DFT results

Compound; Space group; experiment; Functional; Result
C6H6CaCl2N2O; No. 7; -; r²SCAN+rVV10 shifted to the HSE06 gap; "refractive index in the long-wavelength limit 1.69; electronic part of the relative permittivity (εel) 2.84; real refractive index (589 nm) 1.72; optical birefringence (λ → ∞) 0.238; birefringence value (Δn) at λ = 589 nm 0.265; Abbe coefficient 30"
CsAgMnSe2; No. 119; -; r²SCAN+rVV10 shifted to the HSE06 gap; "refractive index in the long-wavelength limit 2.38; electronic part of the relative permittivity (εel) 5.67; real refractive index (589 nm) 2.58; optical birefringence (λ → ∞) 0.100; birefringence value (Δn) at λ = 589 nm 0.148; photon energy at which the direct absorption coefficient reaches 1 μm⁻¹ 2.54 eV"
GaTaO4; No. 60; -; r²SCAN shifted to the HSE06 gap; "refractive index in the long-wavelength limit 2.12; electronic part of the relative permittivity (εel) 4.51; real refractive index (589 nm) 2.17; optical birefringence (λ → ∞) 0.044; birefringence value (Δn) at λ = 589 nm 0.056; Abbe coefficient 32"
AcZn2PN4; No. 121; -; r²SCAN shifted to the HSE06 gap + spin-orbit coupling; "refractive index in the long-wavelength limit 2.36; electronic part of the relative permittivity (εel) 5.56; real refractive index (589 nm) 2.44; optical birefringence (λ → ∞) 0.089; birefringence value (Δn) at λ = 589 nm 0.094; Abbe coefficient 24"
AgGaCl4; No. 82; -; r²SCAN+rVV10 shifted to the HSE06 gap; "refractive index in the long-wavelength limit 1.75; electronic part of the relative permittivity (εel) 3.06; real refractive index (589 nm) 1.78; optical birefringence (λ → ∞) 0.007; birefringence value (Δn) at λ = 589 nm 0.007; Abbe coefficient 40"
C8H14O12Zn; P-1; -; r²SCAN+rVV10 shifted to the HSE06 gap; "refractive index in the long-wavelength limit 1.65; electronic part of the relative permittivity (εel) 2.74; real refractive index (589 nm) 1.68; optical birefringence (λ → ∞) 0.373; birefringence value (Δn) at λ = 589 nm 0.411; Abbe coefficient 33"
C8H6N2O2; No. 2; -; r²SCAN+rVV10 shifted to the HSE06 gap; "refractive index in the long-wavelength limit 1.94; electronic part of the relative permittivity (εel) 3.78; real refractive index (589 nm) 2.14; optical birefringence (λ → ∞) 0.789; birefringence value (Δn) at λ = 589 nm 1.163; photon energy at which the direct absorption coefficient reaches 1 μm⁻¹ 2.85 eV"
GeV4Te4S4; No. 216; -; r²SCAN shifted to the HSE06 gap; "refractive index in the long-wavelength limit 4.07; electronic part of the relative permittivity (εel) 16.6; real refractive index (589 nm) 3.74; photon energy at which the direct absorption coefficient reaches 1 μm⁻¹ 0.37 eV; calculated absorption threshold measured from the band-gap energy 0.10 eV; photon energy at which the direct absorption coefficient reaches 10 μm⁻¹ 0.79 eV"
KNa3Al4Si4O16; P63; refractive index = 1.534 (nepheline, at 589 nm, least principal value), size of the birefringence = 0.004 (nepheline, at 589 nm); r²SCAN shifted to the HSE06 gap; "refractive index in the long-wavelength limit 1.53; electronic part of the relative permittivity (εel) 2.34; real refractive index (589 nm) 1.54; optical birefringence (λ → ∞) 0.002; birefringence value (Δn) at λ = 589 nm 0.002; Abbe coefficient 76"
Rb3SeF7; No. 127; -; r²SCAN shifted to the HSE06 gap; "refractive index in the long-wavelength limit 1.57; electronic part of the relative permittivity (εel) 2.47; real refractive index (589 nm) 1.59; optical birefringence (λ → ∞) 0.009; birefringence value (Δn) at λ = 589 nm 0.008; Abbe coefficient 38"
Lu2(SO4)3; No. 167; -; r²SCAN shifted to the HSE06 gap; "refractive index in the long-wavelength limit 1.55; electronic part of the relative permittivity (εel) 2.40; real refractive index (589 nm) 1.56; optical birefringence (λ → ∞) 0.003; birefringence value (Δn) at λ = 589 nm 0.003; Abbe coefficient 69"
C6H8AuN3; No. 12; -; r²SCAN+rVV10 shifted to the HSE06 gap; "refractive index in the long-wavelength limit 1.92; electronic part of the relative permittivity (εel) 3.69; real refractive index (589 nm) 2.12; optical birefringence (λ → ∞) 0.142; birefringence value (Δn) at λ = 589 nm 0.552; photon energy at which the direct absorption coefficient reaches 1 μm⁻¹ 2.42 eV"
VOF2; No. 5; -; r²SCAN+U shifted to the HSE06 gap; "refractive index in the long-wavelength limit 1.83; electronic part of the relative permittivity (εel) 3.35; real refractive index (589 nm) 1.88; optical birefringence (λ → ∞) 0.289; birefringence value (Δn) at λ = 589 nm 0.331; Abbe coefficient 20"
SrMgZnF6; No. 163; -; r²SCAN shifted to the HSE06 gap; "refractive index in the long-wavelength limit 1.41; electronic part of the relative permittivity (εel) 2.00; real refractive index (589 nm) 1.42; optical birefringence (λ → ∞) 0.004; birefringence value (Δn) at λ = 589 nm 0.004; Abbe coefficient 110"
Rb3SnBr6; No. 148; -; r²SCAN+rVV10 shifted to the HSE06 gap; "refractive index in the long-wavelength limit 1.82; electronic part of the relative permittivity (εel) 3.30; real refractive index (589 nm) 1.84; optical birefringence (λ → ∞) 0.002; birefringence value (Δn) at λ = 589 nm 0.032; photon energy at which the direct absorption coefficient reaches 1 μm⁻¹ 1.27 eV"
La(HSO4)3; No. 173; -; r²SCAN shifted to the HSE06 gap; "refractive index in the long-wavelength limit 1.57; electronic part of the relative permittivity (εel) 2.45; real refractive index (589 nm) 1.57; optical birefringence (λ → ∞) 0.011; birefringence value (Δn) at λ = 589 nm 0.011; Abbe coefficient 91"
Sr2ZnSnO5; No. 36; -; r²SCAN shifted to the HSE06 gap; "refractive index in the long-wavelength limit 1.91; electronic part of the relative permittivity (εel) 3.63; real refractive index (589 nm) 1.94; optical birefringence (λ → ∞) 0.054; birefringence value (Δn) at λ = 589 nm 0.055; Abbe coefficient 32"
SnO; Pmn21; SnO (P4/nmm): refractive index = 2.78 (at 589 nm); r²SCAN+rVV10 shifted to the HSE06 gap; "refractive index in the long-wavelength limit 2.48; electronic part of the relative permittivity (εel) 6.15; real refractive index (589 nm) 2.73; optical birefringence (λ → ∞) 0.285; birefringence value (Δn) at λ = 589 nm 0.438; photon energy at which the direct absorption coefficient reaches 1 μm⁻¹ 2.77 eV"
Sm3InS6; No. 58; -; r²SCAN shifted to the HSE06 gap; "refractive index in the long-wavelength limit 2.67; electronic part of the relative permittivity (εel) 7.11; real refractive index (589 nm) 2.91; optical birefringence (λ → ∞) 0.068; birefringence value (Δn) at λ = 589 nm 0.137; photon energy at which the direct absorption coefficient reaches 1 μm⁻¹ 2.33 eV"
Na4Cd2Si3O10; No. 15; -; r²SCAN shifted to the HSE06 gap; "refractive index in the long-wavelength limit 1.62; electronic part of the relative permittivity (εel) 2.62; real refractive index (589 nm) 1.64; optical birefringence (λ → ∞) 0.005; birefringence value (Δn) at λ = 589 nm 0.005; Abbe coefficient 48"
Fe3B7O13I; F-43c; -; r²SCAN+U shifted to the HSE06 gap; "refractive index in the long-wavelength limit 1.86; electronic part of the relative permittivity (εel) 3.45; real refractive index (589 nm) 1.89; Abbe coefficient 40; photon energy at which the direct absorption coefficient reaches 1 μm⁻¹ 3.95 eV; calculated absorption threshold measured from the band-gap energy 0.02 eV"
C7H7NO5U; No. 2; -; r²SCAN+rVV10 shifted to the HSE06 gap; "refractive index in the long-wavelength limit 1.78; electronic part of the relative permittivity (εel) 3.17; real refractive index (589 nm) 1.82; optical birefringence (λ → ∞) 0.217; birefringence value (Δn) at λ = 589 nm 0.235; Abbe coefficient 29"
Bi4Te3Se3; Cm; -; r²SCAN+rVV10 shifted to the HSE06 gap; "refractive index in the long-wavelength limit 4.45; electronic part of the relative permittivity (εel) 19.8; real refractive index (589 nm) 6.40; optical birefringence (λ → ∞) 0.263; birefringence value (Δn) at λ = 589 nm 1.004; photon energy at which the direct absorption coefficient reaches 1 μm⁻¹ 1.10 eV"
K3LaBi2O6; No. 164; -; r²SCAN shifted to the HSE06 gap; "refractive index in the long-wavelength limit 1.90; electronic part of the relative permittivity (εel) 3.62; real refractive index (589 nm) 1.96; optical birefringence (λ → ∞) 0.054; birefringence value (Δn) at λ = 589 nm 0.068; Abbe coefficient 21"